At the optB88-vdW level, the point defect Sb<sub>Se</sub> in PbSe<sub>2</sub> (lead diselenide) (I4/mcm, #140) (site fraction 1/16) (remark: doubtful: it includes the strain energy of another functional's geometry) shows a substitution energy E<sub>sub</sub> of 0.85 eV.
According to MACE-MPA-0 (machine-learned potential), Zn substituting for Al in Mg3Ag4Al (R-3m) (1 in 4) has a substitution energy E<sub>sub</sub> of 0.09 eV.
According to r2SCAN+D3(BJ), the point defect N<sub>S</sub> (site 2 of 2) in Al<sub>2</sub>S<sub>2</sub>ClBr (Cm, #8) (site fraction 1/12) (remark: doubtful) has a substitution energy E<sub>sub</sub> of 2.38 eV.
According to LDA, the point defect Ge<sub>Si</sub> in Ti<sub>6</sub>GaSi (P-6m2, #187) (site fraction 1/6) (remark: doubtful: it includes the strain energy of another functional's geometry) has a substitution energy E<sub>sub</sub> of 0.19 eV.
According to r2SCAN, the point defect Cd<sub>Sc</sub> (site 1 of 2) in Lu<sub>3</sub>ScO<sub>6</sub> (R-3, #148) (site fraction 1/4) has a substitution energy E<sub>sub</sub> of 8.66 eV.
According to PBEsol, Hf substituting for Mo (next to 4 Mo and 4 Nb) in TaNb2Mo3 (Cmmm) (1 in 12) has a substitution energy E<sub>sub</sub> of 0.42 eV.
According to HSE06, Ag substituting for Co in Co3Si (P63/mmc) (1 in 18) has a substitution energy E<sub>sub</sub> of 1.82 eV.
At the PBEsol level, In substituting for Cu in Cu2HgSnTe4 (I-42m) (1 in 8) shows a substitution energy E<sub>sub</sub> of 0.43 eV.
According to PET-OMat-S (machine-learned potential), the point defect Zn<sub>Pt</sub> in B20 PtAl (site fraction 1/16) has a substitution energy E<sub>sub</sub> of 1.79 eV.
According to r2SCAN+SOC, the point defect Se<sub>C</sub> (next to 4 Mo and 2 W) in ordered W<sub>0.5</sub>Mo<sub>0.5</sub>C (Imm2, #44) (site fraction 1/16) (remark: doubtful: it includes the strain energy of another functional's geometry) has a substitution energy E<sub>sub</sub> of 2.95 eV.
At the r2SCAN level, the point defect Ti<sub>Bi</sub> in SrBi<sub>2</sub>O<sub>6</sub> (P-31m, #162) (site fraction 1/6) shows a substitution energy E<sub>sub</sub> of -4.96 eV.
According to r2SCAN+rVV10, the point defect P<sub>Se</sub> (6-fold site) in K<sub>2</sub>PbZrSe<sub>4</sub> (P2/m, #10) (site fraction 1/16) (remark: doubtful: it includes the strain energy of another functional's geometry) has a substitution energy E<sub>sub</sub> of 1.95 eV.